When Ni$_{4}$CoAl$_{5}$ [P4/mmm, no. 123] is calculated with GGA-PBEsol, the lowest q = 0 optical phonon frequency ν$_{opt}$ (minus sign if imaginary) is 102.1 cm⁻¹. We ran GGA-PBEsol on GaB3N3As [P3m1] and found that its lowest q = 0 optical phonon frequency ν$_{opt}$ (minus sign if imaginary) is 108.0 cm⁻¹. When Rh$_{4}$Ir$_{2}$In$_{2}$BC [I4/mmm, no. 139] is calculated with GGA-PBEsol, the lowest q = 0 optical phonon frequency ν$_{opt}$ (minus sign if imaginary) is 28.03 cm⁻¹. We ran GGA-PBEsol on RuPt [P4/mmm] (+3.38% shear strain between [001] and [100]) and found that its lowest q = 0 optical phonon frequency ν$_{opt}$ (minus sign if imaginary) is 154.0 cm⁻¹. When a 2D form of Cd$_{2}$SSe is calculated with GGA-PBEsol, the lowest q = 0 optical phonon frequency ν$_{opt}$ (minus sign if imaginary) is 53.85 cm⁻¹. When MnFe$_{2}$CoNi [Fmm2, no. 42] is calculated with PET-OMat-S (machine-learned potential), the lowest q = 0 optical phonon frequency ν$_{opt}$ (minus sign if imaginary) is -54.19 cm⁻¹. We ran PET-OMat-S (machine-learned potential) on Cs$_{2}$AuAs [Cmcm, no. 63] and found that its lowest q = 0 optical phonon frequency ν$_{opt}$ (minus sign if imaginary) is 18.52 cm⁻¹. We ran MACE-MPA-0 (machine-learned potential) on AuCuTe [Cmcm, no. 63] and found that its lowest q = 0 optical phonon frequency ν$_{opt}$ (minus sign if imaginary) is 20.20 cm⁻¹.